## SnAl₄GeSi₂O₁₄ (space group Cm, #8)
PBE+D3(BJ) results
remark: doubtful: it includes the strain energy of another functional's geometry
energy of mixing from Al2GeSiO7 and Al2SnSiO7 in the Cm structure: 8.028 meV/atom